At the r²SCAN level, NaLaPb2O6 [P4/mmm] shows a lattice constant a of 4.173 Å, a lattice constant c of 8.607 Å, a density of 7.449 g/cm³ and a mean distance to the nearest neighbour of 2.274 Å.